Calculated properties

free-standing (101) slab of polar orthorhombic (Pca21) HfO<sub>2</sub> with 8 cation layers, bulk P along [001], NH<sub>3</sub> surface density of 3 per 36 Å² on each of the two faces | one-shot HSE06 on r²SCAN+rVV10 orbitals and geometries (remark: not checked against measurements; includes the effect of the field from its faces' net charge; it may have no barrier to the lower form; only metastable) | slab energy in excess of the bulk crystal and free NH<sub>3</sub> at 0 K, divided by the total area of both surfaces 0.706 J m-2 | relative energy (references: bulk monoclinic P21/c and free NH<sub>3</sub>, 0 K) 272.5 meV per cation | reaction energy per NH<sub>3</sub> taken up by the bare film (negative if exothermic) -0.927 eV
free-standing (101) slab of polar orthorhombic (Pca21) Hf<sub>0.5</sub>Zr<sub>0.5</sub>O<sub>2</sub> with 4 cation layers, polar axis along c, alternating Hf and Zr planes, clean surfaces | r²SCAN+rVV10 (remark: not checked against measurements; includes the effect of the field from its faces' net charge) | slab energy in excess of the bulk crystal divided by the total area of both surfaces 2.073 J m-2 | energy with respect to the bulk monoclinic (P21/c) phase 1229.3 meV per cation
T-phase (P42/nmc) ZrO<sub>2</sub> (100) film with 8 layers of metal ions and vacuum on both sides, Miller indices referred to a 3.6 × 3.6 × 5.2 Å cell, under -3% biaxial strain, clean surfaces | one-shot HSE06 on r²SCAN+rVV10 orbitals and geometries (remark: not checked against measurements; the film left that phase as it relaxed, and what it became depends on the search) | (E<sub>slab</sub> − N·E<sub>bulk</sub>)/(2A), with E<sub>bulk</sub> at the same strain as the slab 1.120 J m-2 | E − E<sub>bulk</sub>(monoclinic P21/c, unstrained) 460.0 meV per cation